{"formula": "BiO₂(001)", "sg": "No. 15", "case": "6.6 Å film", "xc": "r2SCAN+D3(BJ)", "E_surf [J m⁻²]": 1.14}
{"formula": "AgF2", "sg": "Pbcn", "case": "(010) surface, 5.3 Å film", "xc": "HISS+SOC", "remark": "doubtful: it includes the strain energy of another functional's geometry", "E_surf [J m⁻²]": 0.71}
{"formula": "B2 GdAl", "sg": "Pm-3m", "case": "(110) surface, 7.6 Å film", "xc": "r2SCAN", "E_surf [J m⁻²]": 1.04}
{"formula": "Mo₄BSi(101)", "sg": "No. 124", "case": "3.7 Å film", "xc": "PET-OMAD-S (machine-learned potential)", "E_surf [J m⁻²]": 2.82}
{"formula": "AgCu₂Al(100)", "sg": "No. 59", "case": "12.9 Å film", "xc": "HISS", "remark": "doubtful: it includes the strain energy of another functional's geometry", "E_surf [J m⁻²]": 1.26}
{"formula": "GaVO4", "sg": "C2/m", "case": "(001) surface, 18.6 Å film", "xc": "optB88-vdW", "remark": "doubtful: it includes the strain energy of another functional's geometry", "E_surf [J m⁻²]": 0.45}
{"formula": "HfOsAs", "sg": "P-62m", "case": "(10-10) surface, 11.3 Å film", "xc": "r2SCAN", "remark": "doubtful: the cells may differ in a second way, such as a distortion that only some of them made, so their differences needn't come from the stated change", "E_surf [J m⁻²]": 2.07}
{"formula": "SrCaZnP2", "sg": "Cmc21", "case": "(100) surface, 8.2 Å film", "xc": "LDA", "remark": "doubtful: it includes the strain energy of another functional's geometry", "E_surf [J m⁻²]": 1.17}
{"formula": "RuIr(11-20)", "sg": "No. 187", "case": "4.1 Å film", "xc": "rev-vdW-DF2", "remark": "doubtful: it includes the strain energy of another functional's geometry", "E_surf [J m⁻²]": 3.54}
{"formula": "SrZnO₂(11-20)", "sg": "No. 166", "case": "7.6 Å film", "xc": "vdW-DF-cx", "E_surf [J m⁻²]": 0.81}
{"formula": "SrNiGe₂(001)", "sg": "No. 63", "case": "4.2 Å film", "xc": "PBEsol", "E_surf [J m⁻²]": 1.01}
{"formula": "Hf₂CoAu(100)", "sg": "No. 11", "case": "10.0 Å film", "xc": "HISS", "remark": "doubtful: it includes the strain energy of another functional's geometry", "E_surf [J m⁻²]": 1.88}
{"formula": "LaRhAsF", "sg": "P4/nmm", "case": "(101) surface, 10.9 Å film", "xc": "LDA", "remark": "doubtful: it includes the strain energy of another functional's geometry", "E_surf [J m⁻²]": 1.30}
{"formula": "NbPdSi(10-10)", "sg": "No. 189", "case": "9.2 Å film", "xc": "HSE06", "remark": "doubtful: it includes the strain energy of another functional's geometry", "E_surf [J m⁻²]": 2.08}
{"formula": "Hf₄SiP(101)", "sg": "No. 124", "case": "10.1 Å film", "xc": "HSE06", "remark": "doubtful: it includes the strain energy of another functional's geometry", "E_surf [J m⁻²]": 2.23}
{"formula": "La₂PdNiCu(110)", "sg": "No. 11", "case": "14.1 Å film", "xc": "r2SCAN", "E_surf [J m⁻²]": 1.16}